Computed values

With SG4, we obtain for the neutral Ca vacancy in CaAuBi [Cmc2_1] (vs. pure elements, 24 atoms/cell) (remark: doubtful: it includes the strain energy of another functional's geometry) a defect formation energy of 2.44 eV.